Simulation summary

Within DFT (r2SCAN), Co₂Ni₃ in C2/m is found to have a magnetic moment of 1.16 μ_B/atom.
Within DFT-PBEsol, ScGa₂AlN₄ in Pmm2 (remark: without LO-TO splitting) is found to have a maximum zone-center phonon frequency (no LO-TO splitting) of 716 1/cm.